DFT results

With PBEsol, we obtain for the band of the Si-O stretch of OH bonded to In and Si (one mode per cell) at the reacting site after the step O-H* + InMe3 → O-InMe2* + CH4 on Q³ α-cristobalite SiO2(101) surface (4.9 SiOH nm⁻²) (1.6 nm² surface cell) (remark: such values missed their lab check in r2SCAN+rVV10; the product may have lower forms) a wave number (harmonic) of 844 cm^-1.
Calculations on the band of the skeletal bend at CH bonded to two C and Ru (mixed with the antisymmetric Ru-C stretch of CH bonded to two C and Ru; the lower in wavenumber of 2 such; 2 modes per cell) at the reacting site after the step N-H* + RuCp2 → N-Ru(C5H5)* + CpH on NH2/NH-terminated β-Si3N4(0001) (6.0 NH2 nm⁻², 6.0 NH nm⁻²) (1.5 nm² surface cell) with r2SCAN+rVV10 (remark: such values missed their lab check in r2SCAN+rVV10; the product may have lower forms) yield an intensity-weighted centroid of the harmonic frequencies of 584 cm^-1 and an ω_harm (D in place of H) of 518 cm^-1.